First-principles data

Compound & Space group & Method & Shear sound speed (polycrystalline) [km/s] & Debye temperature derived from elastic moduli [K] \\
\hline
Fe5MnCoNi5 & Cm & MEAM (force field) & 2.872 & 424.5 \\
ordered Sr$_{0.5}$Ca$_{0.5}$ZnCl$_{4}$ & I-4, #82 & DFT (PBEsol) & 2.162 & 251.6 \\
Ta$_{2}$CoIrGe$_{2}$ & Pmc2$_{1}$, #26 & PET-OMat-S (machine-learned potential) & 2.516 & 340.6 \\
Y$_{3}$MgZnGa & Cm, #8 & r2SCAN meta-GGA & 2.677 & 307.1 \\
Nb$_{4}$Co$_{5}$NiAl$_{2}$ & Amm2, #38 & DFT (PBEsol) & 3.363 & 477.8 \\
AgSbO$_{2}$ & P2$_{1}$/m, #11 & r2SCAN meta-GGA & 1.764 & 225.4 \\
FeMoCo16 & C2/m & EAM (force field) & 2.358 & 351.1 \\
Sr3Mg3Sn2O & P1 & SevenNet-l3i5 (machine-learned potential) & 1.859 & 205.1 \\
ordered K$_{0.5}$Li$_{0.5}$CuCl$_{2}$ & I222, #23 & DFT (PBEsol) & 1.548 & 181.0 \\
Y$_{2}$BiCu$_{3}$O$_{6}$ & C2/m, #12 & SevenNet-0+D3(BJ) (machine-learned potential) & 1.849 & 248.0 \\
WRhNi$_{6}$ & I4/mmm, #139 & DFT (PBEsol) & 3.064 & 453.1 \\
Y$_{3}$MnAl$_{3}$SiGe & P-6, #174 & DFT (PBEsol) & 3.829 & 472.6 \\
ordered LuPt$_{5}$As$_{0.5}$P$_{0.5}$ & I4/mmm, #139 & PET-MAD-S 1.6 (machine-learned potential) & 1.703 & 224.8 \\
SrZrSb$_{2}$O$_{8}$ & Cmmm, #65 & DFT (PBEsol) & 3.561 & 499.8 \\
Hf2ZrTi3Sn3 & Amm2 & MACE-MPA-0 (machine-learned potential) & 2.345 & 285.7 \\
Pb$_{4}$MgSeS$_{4}$ & I4/m, #87 & PET-MAD-S 1.6 (machine-learned potential) & 1.799 & 202.7 \\